CaCuZnSi2 (space group I-4m2)
functional: r2SCAN meta-GGA
volume: 17 Å³ per atom

Bi3Ga5O12 (space group Ia-3d)
functional: r2SCAN shifted to the HSE06 gap
onset of direct absorption at 10 per μm: 4.72 eV
direct absorption at 589 nm: 0.00 per μm
efficiency of an ideal solar cell 0.5 μm thick by direct absorption: 0.0 %

C28H40N4O4 (space group P-1)
functional: r2SCAN+rVV10
calculated band gap: 2.0 eV

tetragonal HfCo2SiB (space group I4mm)
functional: r2SCAN meta-GGA
permittivity at 633 nm (ε1): -2.7
permittivity at 633 nm (ε2): 20